Task: estimate the r²SCAN result for N_O near the a-Al2O3/a-InGa3Zn2O8 interface (distance to interface 1 = 6.3 Å, in a-InGa3Zn2O8, nearest neighbors 1 × Ga, 2 × In, 1 × Zn) (remark: one site in one model; the glass itself may hold the carrier; includes a wider rearrangement of the stack; not converged with the cell's size; an unsure charge correction; the same calculation in HSE06 missed its lab check).
Answer: transition level above valence band of amorphous InGa3Zn2O8 (+5/+3) 1.31 eV and transition level above valence band of amorphous InGa3Zn2O8 (+3/-1) 1.44 eV